First-principles data

Ga2SnTe (space group I-42d) by r2SCAN meta-GGA → density 5.33 g/cm³, energy above competing phases 36 meV/atom, cohesive energy 2.98 eV/atom